First-principles data

Ag2O6STe (Cm, #8); r2SCAN+D3(BJ); volume: 15.6 Å³/atom
Al2Au2Y (I4/mmm, #139); OFR2; density of states within about 0.2 eV of the Fermi level: 0.476 states/eV per atom
Ba2F6Ni (0001) surface (P-3m1, #164), slab thickness = 9.0 Å; HSE06 hybrid DFT; electron affinity: 0.49 eV
AsIrSb (P21/c, #14); HSE06 hybrid DFT; computed smallest direct gap: 1.339 eV
Cd3SSe3Zn (Amm2, #38), antimony replacing zinc, on 1 of 4 sublattice sites; HSE06 hybrid DFT; computed widest gap near the Fermi level: 1.315 eV; computed gap between filled and empty levels: 0.000 eV
Co3FeMnNi2Pd (P-1, #2); MACE-MPA-0 (machine-learned potential); bulk modulus: 180 GPa
Pd5Se (010) surface (C2/m, #12), slab thickness = 8.7 Å; HSE06 hybrid DFT; computed band gap: 0.00 eV
O3PdSe (C2/m, #12), freestanding sheet, N = 3 layers; r2SCAN+rVV10; hole mass (harmonic mean over directions): 1.269 m_e
Ca3Ga9Zn2 (C2/m, #12), mercury replacing gallium (12-fold site), on 1 of 18 sublattice sites; SCAN+rVV10 (remark: doubtful: it includes the strain energy of another functional's geometry); substitution energy: 0.00 eV
Ag4GeS6Si (Cm, #8); SCAN; computed band gap: 1.18 eV
Co3Fe2Ge (10-10) surface (P-3m1, #164), slab thickness = 3.4 Å; HSE06 hybrid DFT (remark: doubtful: the result may have an error that comes from the set-up or the analysis); largest spin moment on one atom: 3.295 μB
Al5AsGaP5 (P1, #1); DFT (PBEsol); static permittivity: 11.1